Simulation summary

DFT-HSE06 predicts that C on Si's site with added H near the interface of nitrided SiO2 on the polar faces of 4H-SiC (0.7 Å into the 4H-SiC from interface 1, the Si face, (0001), of 4H-SiC against nitrided SiO2) (remark: one site in one model; the passivant doesn't stay bonded at the defect; its depth differs with its charge; not checked against measurements) has a dissociation energy for release of a free H atom, defect charge q = +2 in both initial and final states of 3.55 eV. DFT-HSE06 gives substitutional P on the Si site with added H near the Si2N2O/Si(001) interface (3.5 Å into the Si from interface 1) (remark: one site in one model; includes a wider rearrangement of the stack; an unsure charge correction; not checked against measurements) a dissociation energy for release of a free H atom, defect charge q = +1 in both initial and final states of 2.92 eV, an energy required to remove H as a free atom with EF at the top of the Si valence band of 3.63 eV, a H binding energy with respect to the isolated atom, Fermi energy at the centre of the Si band gap (positive if binding is favourable) of 3.07 eV and an Eb vs. free H atom (EF = EC of Si, positive if bound) of 2.92 eV. HISS gives an O vacancy with added H near the interface of amorphous ZrO2 on amorphous SiO2 (1.2 Å into the amorphous ZrO2 from interface 1) (remark: one site in one model; not checked against measurements) a dissociation energy for release of a free H atom, defect charge q = +1 in both initial and final states of 3.57 eV and a binding energy of H relative to a free H atom (positive if bound), Fermi level at the CBM of amorphous ZrO2 of 2.05 eV. DFT-HSE06 predicts that an O vacancy with added H near the Al2SiO5/GaN(0001) interface (1.1 Å into the amorphous Al2SiO5 from interface 2, the N face, (000-1), of GaN against Al2SiO5) (remark: one site in one model; a lower structure may be missing; the passivant doesn't stay bonded at the defect; includes a wider rearrangement of the stack; its depth differs with its charge; not checked against measurements) has a binding energy relative to an isolated H atom (positive if bound) with the Fermi level at the valence band maximum of GaN of 5.39 eV and a BE w.r.t. free H atom (positive = bound, midgap EF in GaN) of 3.79 eV. HISS gives the H-decorated V_O near the interface between amorphous Al2O3 and monolayer WSe2 (1.7 Å into the amorphous Al2O3 from interface 1) (remark: one site in one model; not checked against measurements) a dissociation energy for release of a free H atom, defect charge q = +1 in both initial and final states of 3.73 eV, an atomic H binding energy (positive if bound), EF at mid-gap of single-layer WSe2 of 2.77 eV and a ΔEb (positive if bound) vs. a free H atom, EF = Ec of monolayer WSe2 of 1.86 eV. HISS gives W on Ga's site with added H near the interface of amorphous Al2O3 on β-Ga2O3(-201) (7.0 Å into the β-Ga2O3 from interface 1) (remark: one site in one model; the passivant doesn't stay bonded at the defect; not checked against measurements) a dissociation energy for release of a free H atom, defect charge q = +3 in both initial and final states of 2.83 eV and a binding energy (positive if bound) relative to a free H atom (Fermi level at mid-gap of β-Ga2O3) of 2.40 eV. HISS gives V_Ga + H near the Si3N4/Al0.25Ga0.75N interface (polar faces) (3.2 Å into the Al0.25Ga0.75N from interface 1, the metal face, (0001), of Al0.25Ga0.75N against Si3N4) (remark: one site in one model; the defect moves or rebonds away from this site; includes a wider rearrangement of the stack; not checked against measurements) a dissociation energy for release of a free H atom, defect charge q = +4 in both initial and final states of 4.70 eV, a dissociation energy for release of a free H atom, defect charge q = +3 in both initial and final states of 4.07 eV, a dissociation energy for release of a free H atom, defect charge q = +2 in both initial and final states of 4.65 eV and a binding energy relative to an isolated H atom (positive if bound) with the Fermi level at the valence band maximum of Al0.25Ga0.75N of 4.70 eV. HISS predicts that a V_N–H pair near the SiO2/GaN heterointerface on the polar faces (5.9 Å into the GaN from interface 2, the N face, (000-1), of GaN against SiO2) (remark: one site in one model; the passivant doesn't stay bonded at the defect; not checked against measurements) has a dissociation energy for release of a free H atom, defect charge q = +2 in both initial and final states of 3.45 eV and a BE w.r.t. free H atom (positive = bound, midgap EF in GaN) of 2.19 eV. HISS gives the oxygen vacancy with an added hydrogen atom near the interface of orthorhombic Hf0.5Zr0.5O2(100) deposited on amorphous SiO2 (1.8 Å into the orthorhombic Hf0.5Zr0.5O2 from interface 1) (remark: one site in one model; the defect moves or rebonds away from this site; the passivant doesn't stay bonded at the defect; includes a wider rearrangement of the stack; its depth differs with its charge; not checked against measurements) a dissociation energy for release of a free H atom, defect charge q = +2 in both initial and final states of 0.42 eV. DFT-HSE06 gives an H-decorated As vacancy near the Al2O3 interface on the Ga-terminated GaAs(001) surface (1.7 Å into the GaAs from interface 1, the upper cation-terminated (001) face of GaAs against Al2O3) (remark: one site in one model; includes a wider rearrangement of the stack; the passivant doesn't stay bonded at the defect; its depth differs with its charge; not checked against measurements) a dissociation energy for release of a free H atom, defect charge q = +3 in both initial and final states of 1.51 eV, a dissociation energy for release of a free H atom, defect charge q = +2 in both initial and final states of 3.15 eV, a dissociation energy for release of a free H atom, defect charge q = +1 in both initial and final states of 2.38 eV, a dissociation energy for release of a free H atom, defect charge q = 0 in both initial and final states of 3.10 eV, a binding energy relative to an isolated H atom (positive if bound) with the Fermi level at the valence band maximum of GaAs of 2.88 eV and a BE w.r.t. free H atom (positive = bound, midgap EF in GaAs) of 2.80 eV. r²SCAN+rVV10 gives the H-decorated V_O near the interface between amorphous Al2O3 and monolayer MoS2 (1.5 Å into the amorphous Al2O3 from interface 1) (remark: one site in one model; includes a wider rearrangement of the stack; a lower structure may be missing; the passivant doesn't stay bonded at the defect; an unsure charge correction; its depth differs with its charge; not checked against measurements) a ΔEb (positive if bound) vs. a free H atom, EF = Ev of monolayer MoS2 of 3.91 eV and an atomic H binding energy (positive if bound), EF at mid-gap of single-layer MoS2 of 3.04 eV. DFT-HSE06 predicts that an N vacancy with added H near the HfO2/GaN(0001) interface (1.5 Å into the GaN from interface 1, the Ga face, (0001), of GaN against HfO2) (remark: one site in one model; includes a wider rearrangement of the stack; its depth differs with its charge; not checked against measurements) has a dissociation energy for release of a free H atom, defect charge q = 0 in both initial and final states of 2.74 eV, a dissociation energy for release of a free H atom, defect charge q = -1 in both initial and final states of 1.96 eV and a dissociation energy for release of a free H atom, defect charge q = -2 in both initial and final states of 2.60 eV. HISS gives a Si dangling bond (backed by three O) with added H near the interface of SiO2 on Si(001) under 1.5% biaxial compression (3.3 Å into the amorphous SiO2 from interface 2) (remark: one site in one model; a lower structure may be missing; the same calculation in HSE06 missed its lab check) a dissociation energy for release of a free H atom, defect charge q = 0 in both initial and final states of 4.32 eV, an energy required to remove H as a free atom with EF at the top of the Si valence band of 4.13 eV, a H binding energy with respect to the isolated atom, Fermi energy at the centre of the Si band gap (positive if binding is favourable) of 4.32 eV and an Eb vs. free H atom (EF = EC of Si, positive if bound) of 4.32 eV. DFT-HSE06 gives near-interface C_O plus H in an a-HfO2/a-InGaZn4O7 stack (0.2 Å into the amorphous HfO2 from interface 1) (remark: one site in one model; includes a wider rearrangement of the stack; the passivant doesn't stay bonded at the defect; not checked against measurements) a dissociation energy for release of a free H atom, defect charge q = +4 in both initial and final states of 1.07 eV, a dissociation energy for release of a free H atom, defect charge q = +3 in both initial and final states of 2.68 eV, a dissociation energy for release of a free H atom, defect charge q = +2 in both initial and final states of 2.00 eV, a dissociation energy for release of a free H atom, defect charge q = +1 in both initial and final states of 3.10 eV and a binding energy of H relative to a free H atom (positive if bound), Fermi level at the CBM of amorphous InGaZn4O7 of 2.48 eV. HISS gives Ti on Ga's site with added H near the interface of amorphous HfO2 on amorphous InGaZnO4 (2.9 Å into the amorphous InGaZnO4 from interface 1) (remark: one site in one model; not checked against measurements) a H binding energy with EF at the valence band edge of a-InGaZnO4 (free-atom reference, positive = bound) of 5.87 eV, an E_bind of H (isolated-atom reference, positive = stable against loss of the atom), EF at mid-gap of amorphous InGaZnO4 of 4.10 eV and a binding energy of H relative to a free H atom (positive if bound), Fermi level at the CBM of amorphous InGaZnO4 of 2.32 eV. DFT-HSE06 predicts that near-interface N_O plus H in an a-SiO2/a-InGaZnO4 stack (6.3 Å into the amorphous InGaZnO4 from interface 2) (remark: one site in one model; includes a wider rearrangement of the stack; not checked against measurements) has a dissociation energy for release of a free H atom, defect charge q = +1 in both initial and final states of 3.33 eV. DFT-HSE06 gives oxygen vacancy with incorporated hydrogen near the interface between amorphous HfO2 and the amorphous Al2O3 beneath it (1.9 Å into the amorphous Al2O3 from interface 1) (remark: one site in one model; a lower structure may be missing; the passivant doesn't stay bonded at the defect; not checked against measurements) a dissociation energy for release of a free H atom, defect charge q = +2 in both initial and final states of 0.81 eV, a H binding energy with EF at the valence band edge of a-HfO2 (free-atom reference, positive = bound) of 5.48 eV and an E_bind of H (isolated-atom reference, positive = stable against loss of the atom), EF at mid-gap of amorphous HfO2 of 2.70 eV. DFT-HSE06 gives near-interface N_O plus H in an a-HfO2/a-In3GaZn2O8 stack (2.6 Å into the amorphous In3GaZn2O8 from interface 1) (remark: one site in one model; includes a wider rearrangement of the stack; the passivant doesn't stay bonded at the defect; not checked against measurements) a dissociation energy for release of a free H atom, defect charge q = +1 in both initial and final states of 3.42 eV. HISS predicts that O on N's site with added H near the interface of Al2O3 on GaN(0001) (0.9 Å into the GaN from interface 1, the Ga face, (0001), of GaN against Al2O3) (remark: one site in one model; not checked against measurements) has a dissociation energy for release of a free H atom, defect charge q = 0 in both initial and final states of 2.44 eV, a binding energy relative to an isolated H atom (positive if bound) with the Fermi level at the valence band maximum of GaN of 4.24 eV, a BE w.r.t. free H atom (positive = bound, midgap EF in GaN) of 2.21 eV and a H binding energy Eb (free-atom reference, positive if bound, EF at the GaN CBM) of 1.78 eV. HISS gives an O vacancy with added H near the interface of monoclinic HfO2(001) on amorphous SiO2 (0.2 Å into the monoclinic HfO2 from interface 1) (remark: one site in one model; the defect moves or rebonds away from this site; the passivant doesn't stay bonded at the defect; includes a wider rearrangement of the stack; its depth differs with its charge; not checked against measurements) a dissociation energy for release of a free H atom, defect charge q = +2 in both initial and final states of 0.31 eV, a binding energy (positive if bound) relative to a free H atom (Fermi level at the VBM of monoclinic HfO2) of 5.68 eV and a binding energy (positive if bound) relative to a free H atom (Fermi level at mid-gap of monoclinic HfO2) of 2.42 eV. DFT-HSE06 predicts that a Si dangling bond (backed by two Si and one Ge, a model of the Pb1 centre) with added H near the interface of SiO2/Si0.5Ge0.5(001) interface with the Si0.5Ge0.5 strained to Si (1.0 Å into the Si0.5Ge0.5 from interface 1) (remark: one site in one model; a lower structure may be missing; this method missed its lab check) has a dissociation energy for release of a free H atom, defect charge q = 0 in both initial and final states of 3.32 eV, a binding energy relative to an isolated H atom (positive if bound) with the Fermi level at the valence band maximum of Si0.5Ge0.5 of 3.32 eV, a BE w.r.t. free H atom (positive = bound, midgap EF in Si0.5Ge0.5) of 3.32 eV and a H binding energy Eb (free-atom reference, positive if bound, EF at the Si0.5Ge0.5 CBM) of 3.09 eV. DFT-r2SCAN predicts that near-interface N_O plus H in an a-Al2O3/a-In3GaZn2O8 stack (2.4 Å into the amorphous In3GaZn2O8 from interface 1) (remark: one site in one model; includes a wider rearrangement of the stack; the passivant doesn't stay bonded at the defect; not checked against measurements) has a dissociation energy for release of a free H atom, defect charge q = +1 in both initial and final states of 4.05 eV. HISS predicts that a nitrogen dangling bond with two Si neighbours and one Ga neighbour plus an added H atom, near the interface of Si3N4 grown on the polar faces of GaN (1.1 Å into the amorphous Si3N4 from interface 1, the Ga face, (0001), of GaN against Si3N4) (remark: one site in one model; a lower structure may be missing; not checked against measurements) has a BE w.r.t. free H atom (positive = bound, midgap EF in GaN) of 4.22 eV and a H binding energy Eb (free-atom reference, positive if bound, EF at the GaN CBM) of 2.19 eV.